With r²SCAN+U, we obtain for KVHBP2O9 (P-1) a compression modulus of 68 GPa. Calculations on CaSnSb (Cmcm) with r²SCAN+rVV10 yield an absorptive part of the interband relative permittivity at 0.5 eV of 65, an absorptive part of the interband relative permittivity at 0.75 eV of 49, an absorptive part of the interband relative permittivity at 1 eV of 33, an absorptive part of the interband relative permittivity at 1.25 eV of 24, an absorptive part of the interband relative permittivity at 1.5 eV of 22 and an absorptive part of the interband relative permittivity at 2 eV of 20. Calculations on La2Pt4Ga3Sn (P-4m2) with r2SCAN yield an average volume per atom of 20.3 Å³ per atom. Calculations on CsCdVO4 (cesium cadmium vanadium oxide) (P21) with r2SCAN yield an energy above the convex hull of 0.0 meV atom⁻¹, a cohesive energy (E_coh) of 4.73 eV per atom and a calculated density of 4.37 g/cm^3.